Simulation summary

DFT (r2SCAN) predicts that NSiTi3 (Cmcm) has a highest zone-centre vibrational wavenumber excluding the longitudinal-optical (LO) shift of 605 1/cm.

DFT (r2SCAN) gives OZn2Zr4 (C2/m) a highest zone-centre vibrational wavenumber excluding the longitudinal-optical (LO) shift of 440 1/cm.